DFT results

- Br₆MgNa₂Sn in R3, no. 146: vdW-DF (remark: doubtful) reciprocal of the direction-averaged inverse hole effective mass 5.532 m_0
- K2BaS2 in I4/mmm: rSCAN reciprocal of the direction-averaged inverse hole effective mass 6.687 m_0